Computed values

Crystal & System & Theory & Remark & Quadrupole interaction constant C_Q of the ⁷¹Ga nucleus [MHz] \\
\hline
amorphous InGaZnO_x (In/Ga/Zn molar ratio 2/3/1) & Ga atom (bonded to 5 O; 3.80 Å from the defect) at interstitial H (charge -1; as H on metal; nearest metals Zn at 1.6 Å, Ga at 2.6 Å, Ga at 2.7 Å, Ga at 3.1 Å and Ga at 3.1 Å) & HSE06 on r²SCAN geometries & such values missed their lab check; a learned potential made the glass; usually not the lowest form at this charge & -20.9 \\